DFT results

LDA gives intermetallic MgWRh₂ [#123] a density of states within about 0.4 eV of the Fermi level of 0.611 states/eV per atom. LDA gives Bi on the Nb site (site 1 of 2) in titanium niobium vanadium nitride Ti₃Nb₂VN₆ [#25] (1 in 8) a density of states within about 0.4 eV of the Fermi level of 0.464 states/eV per atom. r2SCAN+SOC gives intermetallic AuAgIn₄ [#123] a density of states within about 0.4 eV of the Fermi level of 0.318 states/eV per atom. r2SCAN gives neutral antisite Ir on the Sc sublattice in intermetallic Sc₂ZrIr₉ [#123] (24-atom cell) a density of states within about 0.4 eV of the Fermi level of 0.714 states/eV per atom.